First-principles data

compound & symmetry & system & theory & shortest N-Si interatomic distance [Å] & shortest N-Co interatomic distance [Å] & distance from N to the nearest ideal Si lattice site [Å] \\
\hline
CoSi & P213 & interstitial N, most stable site, N next to 2 Si and 3 Co & r²SCAN & 1.69 & 1.81 & 1.31 \\